Simulation summary

Mg5Ti13O30 [Cm] | r2SCAN+U shifted to the HSE06 gap | long-wavelength refractive index 2.33 | ε∞ 5.45 | RI at 589 nm 2.00 | Δn (long-wavelength limit) 0.205 | optical birefringence at 589 nm 0.183 | photon energy at which the direct absorption coefficient reaches 1 μm⁻¹ 1.02 eV